First-principles data

According to PBE, TiNbCo6 [P4/mmm] has a volume per atom of 11.9 Å³ per atom.

At the PBE level, Ni2SSe [P-6m2] shows a volume per atom of 14.5 Å³ per atom.